Relaxed structures from a DFT study of Ba on Ga's site in Ga7AlAs8 (F-43m)

They can include metastable forms and reference structures, such as a clean host or a free molecule. Learned potentials proposed many of the starting structures, and made any amorphous part.

A periodic cell (Al8As64BaGa55, atomic moments summing to 0.6 μB), relaxed in r2SCAN:
128
Lattice="-11.3396 0 11.3396 0 11.3396 11.3396 -11.3396 11.3396 0" pbc="T T T"
As -4.259 4.292 1.435
As -7.094 7.111 1.42
As -9.933 9.964 1.431
Ga -5.674 2.847 2.829
Ga -8.505 5.678 2.83
Ga -11.341 8.513 2.837
Ba -11.391 13.295 2.796
Ga -2.807 5.68 2.879
As -1.408 4.275 4.247
As -12.734 9.972 4.248
As -4.241 1.45 4.256
As -7.084 4.267 4.252
As -9.921 7.098 4.252
As -4.242 7.082 4.261
As -7.01 9.853 4.272
As -9.418 12.322 4.767
Ga -0.035 5.676 5.642
Ga -5.669 0.015 5.66
Ga -8.504 2.848 5.663
Ga -2.818 2.922 5.661
Ga -11.344 5.681 5.669
Al -5.664 5.677 5.673
Ga -14.17 8.535 5.67
Ga -8.495 8.49 5.685
Al -11.314 11.262 5.816
As -7.091 1.423 7.08
As -4.274 4.249 7.098
As -9.926 4.261 7.083
As -12.755 7.107 7.084
As -7.082 7.076 7.098
As -1.426 7.075 7.074
As -15.59 9.948 7.086
As -4.255 9.93 7.082
As -12.76 12.783 7.075
As -7.04 12.792 7.138
As -9.936 15.629 7.092
As -9.906 9.845 7.172
Ga -8.51 0.01 8.5
Ga -11.348 2.845 8.503
Ga -14.176 5.691 8.498
Ga -8.504 5.666 8.514
Ga -2.836 5.661 8.497
Ga -17.011 8.525 8.504
Ga -5.671 8.513 8.506
Ga -14.163 11.356 8.506
Ga -8.489 11.353 8.51
Ga -17.005 14.168 8.504
Ga -11.333 14.184 8.503
Ga -11.339 8.461 8.563
As -1.441 9.843 9.834
As -9.913 1.446 9.926
As -7.07 4.242 9.907
As -12.742 4.287 9.92
As -15.592 7.108 9.92
As -9.913 7.071 9.942
As -4.261 7.073 9.913
As -12.758 9.922 9.928
As -7.083 9.93 9.929
As -18.422 9.951 9.927
As -15.583 12.764 9.926
As -9.92 12.765 9.921
As -4.31 12.797 9.862
As -12.746 15.605 9.926
As -7.09 15.619 9.927
As -9.922 18.453 9.927
Ga -17.016 5.699 11.341
Ga -5.677 5.665 11.339
Ga -19.843 8.536 11.337
Ga -8.505 8.509 11.343
Ga -2.849 8.483 11.332
Ga -11.339 11.346 11.338
Al -17.006 11.362 11.347
Al -5.674 11.367 11.323
Ga -14.168 14.188 11.338
Ga -8.503 14.187 11.338
Al -11.334 17.028 11.337
Ga -8.519 2.918 11.357
Al -11.301 5.67 11.372
Ga -14.165 8.506 11.353
As -1.994 12.253 12.178
As -4.351 9.84 12.733
As -15.594 9.928 12.749
As -18.434 12.785 12.75
As -9.935 4.265 12.766
As -12.751 7.085 12.763
As -7.105 7.067 12.754
As -9.924 9.932 12.758
As -12.756 12.764 12.757
As -7.088 12.765 12.756
As -15.588 15.601 12.759
As -9.925 15.605 12.75
As -12.755 18.436 12.758
Ga -8.536 5.659 14.142
Ga -16.957 8.473 14.171
Ga -11.342 8.51 14.175
Ga -5.726 8.455 14.183
Ga -2.987 11.237 14.17
Ga -19.71 11.269 14.191
Ga -14.176 11.341 14.172
Ga -8.503 11.345 14.175
Ga -17.011 14.187 14.181
Ga -11.334 14.182 14.172
Ga -14.173 17.02 14.178
As -9.927 7.087 15.584
As -12.751 9.939 15.593
As -7.09 9.923 15.595
As -15.59 12.767 15.59
As -9.92 12.764 15.592
As -18.414 15.629 15.586
As -12.755 15.598 15.591
As -15.581 18.447 15.594
Ga -14.169 8.514 17.004
Ga -8.514 8.506 17.002
Ga -17.008 11.365 17.022
Al -11.34 11.353 17.01
Ga -14.179 14.188 17.012
Al -17.002 17.04 17.01
Ga -19.745 14.264 17.106
As -9.924 9.928 18.416
As -12.76 12.768 18.425
As -15.593 15.619 18.42
As -18.426 18.446 18.429
Ga -11.332 8.466 19.786
Ga -14.193 11.363 19.835
Ga -17.014 14.219 19.837
Ga -19.847 17.036 19.851
Ga -11.342 11.247 22.528
Ga -14.282 14.273 22.575

A periodic cell (Al4As32BaGa27, charge +1), relaxed in HSE06:
64
Lattice="0 11.3396 0 -11.3396 0 0 0 0 11.3396" pbc="T T T"
Al -5.699 0.008 0.031
Ga -8.552 2.954 0.038
Ga -2.846 8.486 0.002
Ga -8.533 8.584 0.022
Al -11.3 5.659 0.071
As -2.008 1.121 0.839
As -7.096 1.475 1.412
As -4.292 4.361 1.445
As -7.148 7.105 1.407
As -1.409 7.11 1.424
As -4.348 9.83 1.404
As -10.012 4.211 1.506
As -9.967 10.051 1.462
Ba -11.327 1.702 2.832
Ga -5.661 2.857 2.824
Ga -8.573 5.673 2.782
Ga -5.664 8.381 2.843
Ga -11.336 8.531 2.831
Ga -3.012 11.281 2.797
Ga -2.77 5.678 2.889
Ga -8.317 11.293 2.891
As -1.331 4.208 4.162
As -7.031 4.358 4.204
As -9.932 7.11 4.247
As -1.376 10.032 4.215
As -4.245 1.465 4.254
As -4.193 7.095 4.279
As -6.997 9.82 4.275
As -9.34 1.1 4.862
Ga -5.642 0.003 5.645
Ga -2.799 2.949 5.629
Ga -0.057 5.674 5.603
Ga -2.817 8.59 5.65
Al -5.635 5.712 5.691
Ga -8.503 8.483 5.683
Ga -8.393 3.112 5.765
Al -11.299 11.27 5.857
As -1.433 7.106 7.026
As -7.093 1.387 7.08
As -1.418 1.464 7.067
As -4.263 4.254 7.091
As -9.953 4.362 7.126
As -7.074 7.098 7.104
As -4.252 9.954 7.088
As -9.904 9.825 7.186
Ga -8.524 0.002 8.538
Ga -2.809 0.011 8.474
Ga -5.67 2.847 8.502
Ga -11.334 2.854 8.489
Ga -2.854 5.721 8.46
Ga -11.338 8.383 8.511
Ga -5.671 8.531 8.507
Ga -8.494 5.725 8.555
As -1.443 9.823 9.832
As -4.256 1.386 9.922
As -9.92 1.471 9.927
As -7.084 4.251 9.915
As -1.375 4.355 9.86
As -4.269 7.101 9.913
As -7.086 9.952 9.933
As -9.922 7.091 9.997
Ga -2.948 3.11 11.21
Ga -0.055 11.292 11.154
Ga -5.72 5.72 11.325

A periodic cell (Al4As32BaGa27, net moment 1 μB), relaxed in HSE06:
64
Lattice="0 11.3396 0 -11.3396 0 0 0 0 11.3396" pbc="T T T"
Al -5.671 0.027 0.007
Ga -8.524 2.952 0.018
Al -11.293 5.672 0.048
Ga -8.508 8.564 0.002
As -2.004 0.969 0.822
As -7.082 1.473 1.399
As -4.257 4.333 1.437
As -7.123 7.098 1.401
As -1.406 7.115 1.415
As -4.35 9.835 1.406
As -9.935 10.011 1.438
As -9.966 4.253 1.463
Ba -0.068 1.88 2.832
Ga -5.656 2.863 2.825
Ga -8.545 5.68 2.786
Ga -5.678 8.406 2.844
Ga -11.33 8.53 2.827
Ga -2.992 11.255 2.816
Ga -2.798 5.711 2.88
Ga -8.355 11.305 2.852
As -7.055 4.325 4.218
As -1.372 4.291 4.205
As -9.918 7.115 4.246
As -1.386 9.998 4.229
As -4.231 1.465 4.253
As -4.222 7.109 4.28
As -7.006 9.861 4.257
As -9.397 1.031 4.789
Ga -2.804 2.956 5.644
Ga -0.036 5.698 5.632
Ga -5.657 0.033 5.657
Ga -8.406 2.993 5.746
Al -5.651 5.701 5.682
Ga -8.497 8.514 5.67
Ga -2.827 8.575 5.663
Al -11.305 11.262 5.822
As -1.428 7.112 7.05
As -7.054 1.447 7.106
As -1.411 1.463 7.061
As -9.933 4.33 7.096
As -4.263 4.272 7.097
As -7.075 7.111 7.091
As -4.249 9.971 7.087
As -9.906 9.841 7.179
Ga -8.498 0.025 8.505
Ga -2.822 0.043 8.491
Ga -11.328 2.86 8.488
Ga -5.667 2.853 8.503
Ga -8.493 5.714 8.528
Ga -2.84 5.709 8.479
Ga -11.333 8.405 8.512
Ga -5.663 8.537 8.501
As -1.424 9.853 9.828
As -4.278 1.445 9.898
As -9.903 1.469 9.917
As -7.071 4.271 9.906
As -1.379 4.327 9.889
As -4.254 7.112 9.915
As -7.076 9.96 9.922
As -9.912 7.09 9.971
Ga -2.911 3.003 11.242
Ga -0.003 11.279 11.177
Ga -5.688 5.708 11.327
Ga -2.831 8.514 11.336

A periodic cell (Al4As32BaGa27, charge -1), relaxed in HSE06:
64
Lattice="0 11.3396 0 -11.3396 0 0 0 0 11.3396" pbc="T T T"
Al -5.635 0.032 0.003
Ga -8.496 2.928 0.032
Al -11.268 5.677 0.045
Ga -5.652 5.692 0.008
Ga -8.483 8.537 0.009
As -2.169 0.678 0.638
As -7.054 1.455 1.412
As -4.206 4.315 1.449
As -7.118 7.061 1.421
As -1.387 7.121 1.416
As -4.369 9.803 1.421
As -9.874 9.985 1.45
As -9.937 4.25 1.453
Ba -0.525 2.166 2.662
Ga -5.64 2.868 2.831
Ga -8.535 5.65 2.817
Ga -11.313 8.541 2.831
Ga -2.976 11.211 2.819
Ga -8.399 0.015 2.89
Ga -2.82 5.766 2.892
Ga -5.725 8.424 2.858
As -4.194 1.471 4.252
As -7.055 4.296 4.253
As -1.435 4.438 4.329
As -9.892 7.125 4.253
As -4.254 7.144 4.289
As -7.012 9.909 4.27
As -1.365 9.993 4.255
As -9.685 1.304 4.454
Ga -5.62 0.035 5.67
Ga -8.429 2.886 5.717
Ga -2.798 2.957 5.69
Ga -11.313 5.736 5.698
Al -5.647 5.699 5.685
Ga -8.474 8.536 5.678
Ga -2.805 8.565 5.672
Al -11.233 11.332 5.748
As -7.049 1.436 7.095
As -1.379 1.458 7.069
As -9.89 4.298 7.102
As -4.265 4.284 7.116
As -7.064 7.111 7.1
As -1.41 7.114 7.082
As -4.213 9.969 7.103
As -9.893 9.882 7.151
Ga -8.48 0.024 8.51
Ga -2.8 0.055 8.52
Ga -11.314 2.866 8.508
Ga -5.701 2.866 8.484
Ga -8.48 5.706 8.537
Ga -2.818 5.693 8.505
Ga -11.312 8.438 8.497
Ga -5.645 8.537 8.507
As -1.371 9.864 9.84
As -9.884 1.461 9.932
As -4.308 1.484 9.86
As -7.062 4.278 9.925
As -1.377 4.303 9.933
As -4.233 7.109 9.925
As -7.059 9.955 9.934
As -9.904 7.101 9.953
Ga -11.296 11.282 11.25
Ga -2.88 2.901 11.275
Ga -2.81 8.531 11.334

A periodic cell (Al4As32BaGa27, charge +1), relaxed in DD-RSH-CAM:
64
Lattice="0 11.3396 0 -11.3396 0 0 0 0 11.3396" pbc="T T T"
Al -5.701 0.01 0.033
Ga -8.561 2.961 0.046
Ga -2.845 8.486 0.003
Ga -8.539 8.592 0.028
Al -11.298 5.653 0.079
As -2.009 1.125 0.839
As -7.097 1.478 1.406
As -4.292 4.365 1.45
As -7.156 7.103 1.407
As -1.406 7.107 1.423
As -4.35 9.832 1.401
As -10.04 4.193 1.526
As -9.971 10.062 1.467
Ba -11.327 1.686 2.834
Ga -5.659 2.856 2.824
Ga -8.583 5.665 2.779
Ga -5.664 8.375 2.842
Ga -11.334 8.531 2.831
Ga -3.012 11.284 2.8
Ga -2.76 5.67 2.893
Ga -8.316 11.296 2.89
As -1.306 4.185 4.137
As -7.027 4.364 4.2
As -9.932 7.107 4.247
As -1.37 10.039 4.213
As -4.241 1.469 4.258
As -4.189 7.089 4.282
As -6.996 9.819 4.275
As -9.342 1.099 4.866
Ga -5.643 0.007 5.644
Ga -2.789 2.955 5.62
Ga -0.06 5.666 5.594
Ga -2.814 8.595 5.647
Al -5.634 5.711 5.691
Ga -8.505 8.483 5.681
Ga -8.392 3.121 5.765
Al -11.301 11.272 5.856
As -1.432 7.103 7.019
As -7.097 1.391 7.077
As -1.417 1.466 7.062
As -4.262 4.252 7.087
As -9.958 4.367 7.127
As -7.072 7.096 7.101
As -4.252 9.956 7.089
As -9.906 9.828 7.185
Ga -8.525 0.006 8.539
Ga -2.808 0.014 8.475
Ga -5.67 2.843 8.502
Ga -11.333 2.853 8.489
Ga -2.854 5.722 8.457
Ga 0.001 8.377 8.511
Ga -5.67 8.531 8.507
Ga -8.494 5.724 8.558
As -1.443 9.822 9.832
As -4.257 1.386 9.929
As -9.917 1.476 9.931
As -7.086 4.246 9.917
As -1.367 4.362 9.859
As -4.268 7.099 9.914
As -7.084 9.955 9.934
As -9.924 7.087 10.007
Ga -2.948 3.12 11.209
Ga -0.054 11.295 11.153
Ga -5.723 5.719 11.325

A periodic cell (Al4As32BaGa27, net moment 1 μB), relaxed in DD-RSH-CAM:
64
Lattice="0 11.3396 0 -11.3396 0 0 0 0 11.3396" pbc="T T T"
Al -5.671 0.028 0.008
Ga -8.532 2.957 0.024
Ga -8.511 8.569 0.005
Al -11.292 5.666 0.055
As -2.004 0.968 0.821
As -7.081 1.476 1.393
As -4.257 4.337 1.441
As -7.131 7.094 1.401
As -1.402 7.113 1.412
As -4.354 9.837 1.404
As -9.938 10.018 1.441
As -9.992 4.236 1.48
Ba -0.07 1.866 2.836
Ga -5.654 2.862 2.825
Ga -8.555 5.672 2.784
Ga -5.68 8.401 2.843
Ga -11.328 8.53 2.827
Ga -8.354 11.308 2.849
Ga -2.993 11.257 2.819
Ga -2.79 5.706 2.882
As -7.052 4.331 4.216
As -1.35 4.273 4.183
As -9.918 7.113 4.245
As -1.381 10.004 4.228
As -4.227 1.469 4.256
As -4.22 7.104 4.283
As -7.005 9.861 4.256
As -9.399 1.027 4.793
Ga -2.796 2.961 5.636
Ga -0.036 5.692 5.624
Ga -5.658 0.035 5.655
Ga -8.409 3.001 5.743
Al -5.65 5.7 5.683
Ga -8.498 8.515 5.669
Ga -2.826 8.58 5.662
Al -11.309 11.263 5.822
As -1.428 7.11 7.043
As -7.058 1.45 7.102
As -1.41 1.464 7.056
As -9.937 4.334 7.097
As -4.263 4.271 7.093
As -7.073 7.109 7.088
As -4.249 9.973 7.088
As -9.909 9.843 7.178
Ga -8.499 0.028 8.504
Ga -2.822 0.045 8.493
Ga -11.327 2.859 8.488
Ga -5.668 2.852 8.503
Ga -8.493 5.714 8.53
Ga -2.84 5.71 8.477
Ga -11.333 8.4 8.512
Ga -5.662 8.537 8.501
As -1.423 9.853 9.827
As -4.277 1.446 9.905
As -9.899 1.473 9.919
As -7.073 4.269 9.908
As -1.373 4.332 9.889
As -4.253 7.111 9.915
As -7.075 9.964 9.924
As -9.915 7.085 9.98
Ga -2.907 3.01 11.246
Ga 0 11.282 11.176
Ga -5.689 5.707 11.328
Ga -2.831 8.515 11.336

A periodic cell (Al4As32BaGa27, charge -1), relaxed in DD-RSH-CAM:
64
Lattice="0 11.3396 0 -11.3396 0 0 0 0 11.3396" pbc="T T T"
Al -5.635 0.033 0.003
Ga -8.504 2.932 0.04
Ga -5.65 5.691 0.008
Ga -8.484 8.542 0.01
Al -11.269 5.671 0.053
As -2.177 0.668 0.631
As -7.052 1.457 1.406
As -7.126 7.053 1.419
As -1.384 7.122 1.41
As -4.38 9.799 1.416
As -9.963 4.233 1.474
As -4.202 4.316 1.452
As -9.873 9.99 1.453
Ba -0.539 2.135 2.669
Ga -5.637 2.867 2.83
Ga -8.544 5.643 2.818
Ga -11.312 8.542 2.83
Ga -2.982 11.205 2.819
Ga -8.396 0.02 2.888
Ga -2.816 5.768 2.891
Ga -5.731 8.415 2.858
As -4.186 1.475 4.252
As -7.049 4.301 4.251
As -1.417 4.431 4.313
As -9.889 7.129 4.253
As -4.253 7.142 4.294
As -7.009 9.912 4.269
As -1.358 10.001 4.254
As -9.689 1.308 4.454
Ga -5.614 0.038 5.668
Ga -8.429 2.895 5.716
Ga -2.79 2.963 5.685
Ga -11.308 5.735 5.695
Al -5.646 5.7 5.686
Ga -8.473 8.541 5.678
Ga -2.803 8.573 5.671
Al -11.234 11.335 5.748
As -7.052 1.435 7.089
As -1.378 1.457 7.065
As -9.89 4.3 7.105
As -4.266 4.285 7.113
As -7.063 7.11 7.097
As -1.414 7.111 7.076
As -4.212 9.972 7.106
As -9.897 9.884 7.151
Ga -8.48 0.026 8.509
Ga -2.798 0.058 8.524
Ga -11.314 2.864 8.508
Ga -5.705 2.866 8.484
Ga -8.48 5.709 8.54
Ga -2.819 5.694 8.505
Ga -11.312 8.429 8.495
Ga -5.644 8.537 8.507
As -1.368 9.864 9.837
As -9.881 1.465 9.934
As -4.309 1.485 9.865
As -7.065 4.278 9.929
As -1.371 4.308 9.934
As -4.233 7.11 9.926
As -7.056 9.959 9.935
As -9.908 7.095 9.963
Ga -11.292 11.284 11.249
Ga -2.873 2.905 11.279
Ga -2.809 8.536 11.332
